{"formula": "low-cristobalite SiO2(101) with 4.9 single silanol groups per square nanometre", "case": "reaction O-Hf(NEtMe)3* + AcOH → O-Hf(NEtMe)2(OAc)* + HNEtMe (co-reactant's ligand exchange; following O-H* + Hf(NEtMe)4 → O-Hf(NEtMe)3* + HNEtMe; the grafted Hf is bonded to one O and one OH of the surface), surface supercell of 1.63 nm²", "xc": "RPBE//r²SCAN+rVV10", "remark": "not checked against measurements", "adsorption energy before reaction (negative if bound) [eV]": 0.01, "reaction energy ΔE, separated reactants → separated products, at the most favorable site found [eV]": -1.48}